DFT results

Within r2SCAN+rVV10, tetragonal CuAl₂(110)/C15 YNi₂(111) is found to have a work of separation (WoS) of 3.64 J/m2, a shortest interatomic distance across the interface of 2.32 Å and a contact potential difference of 0.900 eV.
orthorhombic Pd₂B(101)/orthorhombic InGaN₂(010) [wurtzite (10-10)] was studied in r2SCAN+rVV10 (remark: this method failed a lab check: work of separation), where its work of separation (WoS) equals 2.41 J/m2.
orthorhombic SrZnO₂(100)/monoclinic Gd₃BiO₃(001) was studied in r2SCAN+rVV10, where its work of separation (WoS) equals 1.50 J/m2, its shortest interatomic distance across the interface equals 2.16 Å and its interface dipole equals -0.784 eV.
orthorhombic Pb₃O₄(100)/tetragonal BaTiO₃(110) was studied in r2SCAN+rVV10, where its work of separation (WoS) equals 1.04 J/m2, its shortest interatomic distance across the interface equals 2.01 Å and its interface dipole equals 0.0854 eV.